compound	space group	method	theoretical Eg^G₀W₀ [eV]	G₀W₀ quasiparticle bandwidth of the highest group of valence bands [eV]	theoretical difference between the band gap and the upper valence bandwidth, Eg − Wv (G0W0) [eV]	depth of the highest-lying core band below the valence-band maximum from one-shot GW [eV]	width of the state-free energy window above the outer core band [eV]	theoretical band gap minus the separation between the valence band top and the outermost core band (G0W0) [eV]
beta-KSiH3	Pnma	G0W0@r2SCAN	4.37	1.80	2.57	15.52	6.24	-11.15